Sb4Se3Te3 in P-1 (+2% biaxial strain in the (001) plane) was studied in PBE+D3(BJ) (remark: doubtful: it relaxed to a cell whose proportions differ from the given one's by over 8%), where its strain energy equals 5.195 meV atom⁻¹ and its mean biaxial stress (tension positive) equals 1.432 GPa.
Within r²SCAN, Ti2SrCaO6 in Pmm2 (+2.25% uniaxial strain along [100], other dimensions held) is found to have a strain energy of 5.706 meV atom⁻¹ and a uniaxial tensile stress (negative in compression) of 6.643 GPa.
rock-salt InN in Fm-3m (+1.5% uniaxial strain along [001], other dimensions held) was studied in r²SCAN, where its strain energy equals 2.245 meV atom⁻¹ and its uniaxial tensile stress (negative in compression) equals 4.015 GPa.
SiGe in Pmma (+1% biaxial strain in the (001) plane) was studied in GGA-PBEsol, where its strain energy equals 1.964 meV atom⁻¹ and its mean biaxial stress (tension positive) equals 1.445 GPa.
Within r²SCAN, IrMoO5 in Amm2 (+3.6% biaxial strain in the (001) plane) (remark: doubtful) is found to have a strain energy of 52.70 meV atom⁻¹.
Within SevenNet-l3i5 (machine-learned potential), fluorite-type cobalt disilicide (+2% biaxial strain in the (001) plane, other dimensions held) is found to have a strain energy of 11.19 meV atom⁻¹ and a mean biaxial stress (tension positive) of 6.591 GPa.
AlBN2 in Pm (+1.2% biaxial strain in the (001) plane) was studied in rev-vdW-DF2, where its strain energy equals 2.608 meV atom⁻¹ and its mean biaxial stress (tension positive) equals 3.815 GPa.
Within SevenNet-0 (machine-learned potential), Cu2CoSnS4 (copper cobalt tin sulphide) in Fmm2 (+1% uniaxial strain along [001]) is found to have a strain energy of 0.212 meV atom⁻¹ and a uniaxial tensile stress (negative in compression) of 0.348 GPa.